Calculations on ordered Hf0.5Ti0.5AsTe (Imm2) with r²SCAN yield a plasma energy of 1.51 eV, an RMS Fermi velocity of 4.14 ×10⁵ m/s, an interconnect figure of merit ρλ of 94.0 ×10⁻¹⁶ Ω m², a min. plasma freq. of 1.24 eV, a max. plasma freq. of 1.82 eV and a ρλ along the most favorable axis of 70.0 ×10⁻¹⁶ Ω m².
Calculations on La4 Ru1 (I4_1/amd) with r²SCAN yield an electric field gradient V_zz at La of 12.1 ×10²¹ V/m², an EFG asymmetry (La) of 0.39, an unsigned quadrupole coupling constant (QCC) of La of 60.4 MHz, a highest-frequency La NQR line of 12.7 MHz, an electric field gradient V_zz at Ru of -21.3 ×10²¹ V/m² and an EFG asymmetry (Ru) of 0.00.
Calculations on Al1 Co1 Pd1 Sc1 (F-43m) with r²SCAN yield a plasma energy of 4.02 eV, an RMS Fermi velocity of 5.15 ×10⁵ m/s and an interconnect figure of merit ρλ of 16.7 ×10⁻¹⁶ Ω m².
Calculations on Au2 Cl3 Cs6 H1 (C2/m) with r2SCAN+rVV10 yield an electron band mass of 0.51 m_0.